Computed values

crystal	system	functional	remark	result
SiO2 on strained Si0.5Ge0.5(001), lattice-matched in-plane to Si	Si dangling bond (backed by two Si and one Ge, a centre of the Pb family) near the interface, 0.9 Å into the Si0.5Ge0.5 from interface 1, total charge 0, reaction: Si-H → H in one of that atom's back bonds	HISS	one path at one site in one model; the same calculation in HSE06 missed its lab check	forward barrier 1.95 eV; reverse barrier 0.15 eV; reaction energy (final less initial state) 1.80 eV
•Si≡SiO2 dangling-bond center close to the interface between SiO2 and (110)-oriented Si0.75Ge0.25 biaxially strained to Si	1.4 Å into the amorphous SiO2 from interface 1, total charge 0, reaction: Si-Cl + H2O → Si-OH + HCl	HSE06	one path at one site in one model; a higher saddle may be missing; not checked against measurements	forward barrier 1.03 eV; reverse barrier 1.03 eV
an O vacancy near the interface of GeO2 on Ge(001)	1.9 Å into the amorphous GeO2 from interface 1, total charge 0, reaction: Ge-Ge + HF → Ge-F + H-Ge	r2SCAN	one path at one site in one model; an end point may not be fully relaxed; not checked against measurements	forward barrier 1.77 eV
Si_3≡C• defect near the interface of SiO2 on the polar faces of 4H-SiC	0.8 Å into the 4H-SiC from interface 2, the C face, (000-1), of 4H-SiC against SiO2, total charge 0, reaction: C-H + HCl → C-Cl + H2	r2SCAN+rVV10	one path at one site in one model; an end point may not be fully relaxed; the reactants have a lower arrangement; not checked against measurements	forward barrier 5.82 eV